DFT results

r2SCAN+U run on Cu2ZnO3 (F222) finished: total magnetic moment per atom = 0.00 μB per atom
r2SCAN meta-GGA run on Sr₃RhO₅ (P4/mbm) (remark: the magnetic order is undecided) finished: total magnetic moment per atom = 0.11 μB per atom
r2SCAN+rVV10 run on Co₃In₂P₄ (Pm) (remark: the magnetic order is undecided) finished: total magnetic moment per atom = 0.05 μB per atom
rev-vdW-DF2 run on SiTeSe (P21/m) finished: total magnetic moment per atom = 0.00 μB per atom
r2SCAN meta-GGA run on MnGa₂Al (P-1) finished: total magnetic moment per atom = 0.00 μB per atom
r2SCAN meta-GGA run on Ba₂Sb₂Te₅ (P2₁/c) finished: total magnetic moment per atom = 0.00 μB per atom
r2SCAN meta-GGA run on CrVSiO₅ (C2/c) (remark: the magnetic order is undecided) finished: total magnetic moment per atom = 0.00 μB per atom
r2SCAN+rVV10 run on MnCu₄C₂S₂ (P-42m) finished: total magnetic moment per atom = 0.00 μB per atom
r2SCAN meta-GGA run on Y₂Zn₂TaN₅ (Cm) finished: total magnetic moment per atom = 0.00 μB per atom
r2SCAN meta-GGA run on Ir₄As₃ (Pnma) finished: total magnetic moment per atom = 0.00 μB per atom
r2SCAN+rVV10 run on ScSb3S6 (Pmn21) finished: total magnetic moment per atom = 0.00 μB per atom
r2SCAN+rVV10 run on CoScVS₄ (Cm) finished: total magnetic moment per atom = 0.00 μB per atom